{"formula": "B4NP2As", "sg": "Pm", "xc": "PBEsol", "lowest optical phonon frequency at Γ (imaginary shown as negative) [cm⁻¹]": 154.4}
{"formula": "monoclinic Sn2Be2PAs3", "sg": "C2", "xc": "PBEsol", "remark": "without LO-TO splitting", "ω_max(Γ) [cm⁻¹]": 565}
{"formula": "cubic BaKSb", "sg": "F-43m", "xc": "r²SCAN", "remark": "doubtful", "conduction-band effective mass [mₑ]": 0.25}
{"formula": "monoclinic IrAlLi2O4", "sg": "P2/m", "xc": "LDA", "average volume per atom [Å³/atom]": 8.6}
{"formula": "Al2MgO4 spinel", "sg": "Fd-3m", "case": "-3% uniaxial strain parallel to [111]", "xc": "HSE06+BSE", "n_BSE(589 nm)": 1.771, "experiment": "unstrained Al2MgO4 (spinel, Fd-3m): refractive index = 1.719 (at 589 nm, artificial)"}
{"formula": "cubic ScGd3N", "sg": "Pm-3m", "xc": "PBEsol", "elastic constant C44 [GPa]": 43.53, "maximum spin magnetic moment on a single atom [μ_B]": 6.998, "Poisson's ratio νH in the Hill approximation": 0.265, "longitudinal wave velocity of the polycrystalline aggregate [km s⁻¹]": 4.040, "polycrystalline shear wave velocity [km s⁻¹]": 2.284, "θD from the mean sound velocity [K]": 265.6}
{"formula": "monoclinic ordered Si0.5Ge0.5", "sg": "P2_1", "case": "-1% uniaxial strain parallel to [100]", "xc": "PBEsol", "average volume per atom [Å³/atom]": 18.9}
{"formula": "tetragonal La3O4At", "sg": "P4/mmm", "xc": "DD-PBE0+SOC", "computed energy band gap [eV]": 3.55}